Calculations on CoInMn2 in F-43m, No. 216 (+3.6% equibiaxial strain in (001)) with PET-OMat-S (machine-learned potential) yield a mean atomic volume of 14.6 Å³ per atom.
Calculations on VCu3 in Pmmn with BLYP+SOC yield a density of states within about 0.2 eV of the Fermi energy of 0.570 states/eV per atom.
With GGA-PBEsol, we obtain for Cd2HgSnTe4 in P1 a calculated smallest direct gap of 0.764 eV.
Calculations on LiAlS2 (lithium aluminum disulfide) in R-3m, No. 166 with PBEsol+U yield a mean atomic volume of 19.2 Å³ per atom.
Calculations on ordered CuSn0.5Si0.5P2 in Aem2, No. 39 with PET-OMAD-S (machine-learned potential) yield a bulk modulus B of 86 GPa.
Calculations on ordered InTe0.5Se0.5 in Fmmm, No. 69 with r2SCAN meta-GGA yield a mean atomic volume of 31.1 Å³ per atom.
Calculations on Al7Hg2Y3 in R-3m, No. 166 with PET-MAD-S 1.6 (machine-learned potential) yield a G_VRH of 32.55 GPa, a Hill Young's modulus EH of 86.02 GPa, a second-order elastic constant C11 of 130.8 GPa, a second-order elastic constant C12 of 50.36 GPa, a second-order elastic constant C13 of 56.37 GPa and a second-order elastic constant C33 of 135.3 GPa.
Calculations on C12H12N2Te2 in P-1, No. 2 (at p = 8 GPa) with r²SCAN+rVV10 yield a calculated bandgap of 1.07 eV.
With GGA-PBEsol, we obtain for Cl6CsV in F-43m, No. 216 an effective mass of electrons of 2.21 m_0.
With r2SCAN meta-GGA, we obtain for NaBi2S3F in P21/m a calculated smallest direct gap of 2.089 eV.
With HSE06 hybrid DFT, we obtain for Ge3O8Sr5 in I4mm, No. 107 a calculated bandgap of 2.38 eV.
With HSE06 hybrid DFT, we obtain for As2La8S3Sb3 in C2/m, No. 12 (-0.5% strain applied along the [001] axis) a density of states within about 0.4 eV of the Fermi energy of 0.300 states/eV per atom, a total energy per atom referenced to zero strain of 0.206 meV atom⁻¹ and a uniaxial stress (tension positive) of -0.430 GPa.
With DFT-LDA, we obtain for GeReTa in P-62m, No. 189 (remark: doubtful: it includes the strain energy of another functional's geometry) a ΔEf of -0.20 eV per atom.
With r2SCAN meta-GGA, we obtain for InScSe2 in P-3m1, No. 164 (using the ScInTe2 cell parameters) a G_VRH of 11.36 GPa, a Hill Young's modulus EH of 28.20 GPa, a second-order elastic constant C11 of 45.68 GPa, a second-order elastic constant C12 of 8.00 GPa and a second-order elastic constant C13 of 3.17 GPa.
Calculations on TiCuSi in P63/mmc with r2SCAN meta-GGA yield a density of states within about 0.2 eV of the Fermi energy of 0.386 states/eV per atom, a G_VRH of 93.04 GPa, a Hill Young's modulus EH of 233.2 GPa, a second-order elastic constant C11 of 315.0 GPa, a second-order elastic constant C12 of 110.7 GPa and a second-order elastic constant C13 of 102.4 GPa.
Calculations on AsN3O2Si4 in P1, No. 1 (P1 ordered phase, 42% dissimilar pairs) with DFT-LDA (remark: doubtful: it includes the strain energy of another functional's geometry) yield a relative energy taking the P1 atomic ordering with 54% unlike-species pairs as zero of -25.54 meV atom⁻¹.
Calculations on Ga2AsSb in Amm2 with SevenNet-0 (machine-learned potential) yield a mean atomic volume of 26.7 Å³ per atom.
With HSE06 hybrid DFT, we obtain for YPt2Ge2 in I4/mmm a ΔEf of -0.96 eV per atom.
Calculations on In3GaP3Sb in Cm with HLE17 yield a calculated bandgap of 0.00 eV.
Calculations on AgCu3Pb2Te6 in P1, No. 1 (-1.5% strain applied along the [001] axis) with HSE06 hybrid DFT yield a mean atomic volume of 30.8 Å³ per atom.
With M06-SX, we obtain for AuHg2AlS4 in I-42m a calculated bandgap of 1.18 eV.
With GGA-PBEsol, we obtain for AlCuSc4Te8 in P-42m, No. 111 an effective mass of electrons of 0.52 m_0.
Calculations on NbMo2Se4Te2 in P3m1 with r²SCAN+rVV10 yield a calculated bandgap of 0.00 eV.
With MACE-MPA-0 (machine-learned potential), we obtain for ordered Ba0.8Sr0.2O in I4/m, No. 87 a G_VRH of 36.79 GPa, a Hill Young's modulus EH of 93.07 GPa, a second-order elastic constant C11 of 116.4 GPa, a second-order elastic constant C12 of 41.21 GPa, a second-order elastic constant C13 of 39.58 GPa and a second-order elastic constant C33 of 119.8 GPa.